DFT results

With r2SCAN+rVV10, we obtain for initially bare GaN(10-10), after adsorbing 2.0 HBr per nm² (0.99 nm² cell) (remark: from a provisional projection) a back-bond strength as mean ICOHP before modification, N–Ga bonds that stay intact at surface N bonding to 1 added H of -7.05 eV and a bond-averaged ICOHP for intact back bonds from surface N with 1 added H to neighboring Ga, after modification of -5.63 eV.